Simulation summary

gaseous AlH(CH3)2, 10 Pa in 100 Pa of N2 | unimolecular rate theory on PBE0-D3(BJ) (remark: the same calculation in ωB97M-V missed its lab check on main-group rates; faster routes may be missing) | log10 of the total one-step unimolecular decomposition rate in s⁻¹ (100 °C) -30.8 | log10 of the total one-step unimolecular decomposition rate in s⁻¹ (200 °C) -19.9 | log10 of the total one-step unimolecular decomposition rate in s⁻¹ (300 °C) -12.5 | log10 of the total one-step unimolecular decomposition rate in s⁻¹ (400 °C) -7.8 | temperature at which the total one-step unimolecular decomposition rate reaches 0.01 s⁻¹ 600 °C
an adlayer of CO on Si-terminated TaSi2(10-12), 1.53 nm² cell | RPBE//rev-vdW-DF2 (remark: not checked against measurements) | mean adsorption energy per adsorbate (negative if bound) (0.7 per nm²) -1.03 eV | mean adsorption energy per adsorbate (negative if bound) (2.0 per nm²) -0.97 eV | mean adsorption energy per adsorbate (negative if bound) (3.9 per nm²) -0.93 eV | mean adsorption energy per adsorbate (negative if bound) (5.9 per nm²) -0.70 eV | mean adsorption energy per adsorbate (negative if bound) (9.8 per nm²) -0.40 eV | mean adsorption energy per adsorbate (negative if bound) (13.1 per nm²) -0.16 eV
PtSi (platinum silicide) (Pnma, no. 62), freestanding 0.6-nm-thick (001)-oriented thin film, 8-atomic-layer slab, both surfaces Si-terminated, unrelaxed spacing of 0.66 Å to the subsurface Pt layer, T = 300 K, transport along [100] | PBEsol + non-self-consistent spin-orbit coupling on rescaled r2SCAN geometries (remark: not checked against measurements) | ballistic conductance per width 3.36 G₀/nm | ballistic conductance per cross-sectional area 0.440 ×10¹⁵ S/m² | ratio to the bulk's ballistic conductance per area 0.975 | ratio to the bulk's conductivity (at the same constant relaxation time) 0.491
reaction intermediate of RuH₂(PF₃)₃ + H₂ → RuH₄(PF₃)₃ (oxidative addition, gas phase), total spin 0, having both the existing and the new bonds | PW6B95-D3(BJ)//ωB97X-D3(BJ) (remark: not checked against measurements) | enthalpy at 298 K relative to the separated reactants -76.2 kJ/mol